{"compound": "Rb2AsOF5", "space_group": "#107", "method": "SevenNet-0 (machine-learned potential)", "G_VRH [GPa]": 7.31, "modulus of elasticity (Hill average) [GPa]": 18.89, "elastic stiffness c11 [GPa]": 24.73, "elastic stiffness c12 [GPa]": 9.67, "elastic stiffness c13 [GPa]": 10.52, "elastic stiffness c33 [GPa]": 24.97}
{"compound": "SrAu2Ge2", "space_group": "#67", "system": "aluminum on the germanium site (AlGe) (4-fold site), 1-in-12 replacement", "method": "hybrid DFT (HSE06)", "substitutional energy [eV]": -0.56}
{"compound": "In5GaP5Sb", "space_group": "Pmm2", "system": "neutral In vacancy (site 2 of 5), 24-atom cell", "method": "DFT (r2SCAN)", "remark": "doubtful", "total magnetization of the cell [Bohr magnetons]": 0.379, "largest atomic spin magnetic moment [Bohr magnetons]": 0.046}
{"compound": "AgMnO4", "space_group": "P21/c", "method": "HSE12s", "calculated energy gap [eV]": 1.47}
{"compound": "K3TiNb2O9", "space_group": "#164", "system": "neutral titanium-on-niobium antisite defect (TiNb), 30-atom host supercell", "method": "DFT (r2SCAN)", "DOS near EF (about ±0.4 eV) [states/eV per atom]": 0.441}
{"compound": "ZrTa5NiGe2", "space_group": "#38", "method": "OFR2", "remark": "doubtful: it includes the strain energy of another functional's geometry", "enthalpy of mixing ΔH_mix from the P-62m end members Zr6NiGe2 and Ta6NiGe2 [meV/atom]": 36.1}
{"compound": "IrO2", "space_group": "#205", "system": "fluorine on the oxygen site (FO), 1-in-16 replacement", "method": "DFT (PBEsol)", "substitutional energy [eV]": 0.45}
{"compound": "CoFCl", "system": "neutral Co vacancy in a sheet, 36-atom cell", "method": "WC", "calculated E_LUMO − E_HOMO [eV]": 0.068}
{"compound": "SnGe3SeTe3", "space_group": "#160", "method": "DFT (LDA)", "calculated maximum gap around the Fermi energy [eV]": 0.396, "calculated E_LUMO − E_HOMO [eV]": 0.396}
{"compound": "Rh5Pt4", "space_group": "#139", "method": "DFT (PBEsol)", "DOS near EF (about ±0.2 eV) [states/eV per atom]": 1.704}
{"compound": "Pd3Se4", "space_group": "C2/m", "method": "PET-OMAD-S (machine-learned potential)", "bulk modulus K [GPa]": 89}
{"compound": "VIr2Zn", "space_group": "#123", "system": "gallium on the zinc site (Ga_Zn), 1-in-8 replacement", "method": "PET-MAD-S 1.6 (machine-learned potential)", "substitutional energy [eV]": -0.35}
{"compound": "Zr4PtIn3", "space_group": "#123", "method": "SevenNet-l3i5 (machine-learned potential)", "mean atomic volume [Å³ per atom]": 21.4}
{"compound": "VMo4", "space_group": "#166", "system": "niobium on the vanadium site (Nb_V), 1-in-7 replacement", "method": "DFT (PBEsol)", "DOS near EF (about ±0.4 eV) [states/eV per atom]": 0.565}
{"compound": "Zn2TiO4", "space_group": "P4322", "system": "Mo substituting for Ti, 1 in 4", "method": "DD-r²SCANH", "calculated E_LUMO − E_HOMO [eV]": 2.385, "total magnetization of the cell [Bohr magnetons]": 2, "largest atomic spin magnetic moment [Bohr magnetons]": 1.680}
{"compound": "Sc2GaAl2N5", "space_group": "#160", "system": "cadmium on the aluminum site (CdAl) (site 2 of 2), 1-in-8 replacement", "method": "r²SCAN+rVV10", "total magnetization of the cell [Bohr magnetons]": 1, "largest atomic spin magnetic moment [Bohr magnetons]": 0.118}